1. orthorhombic Al4GeSiO10 in Amm2, orthorhombic: r2SCAN (remark: without LO-TO splitting) maximum zone-center phonon frequency (no LO-TO splitting) 961 cm^-1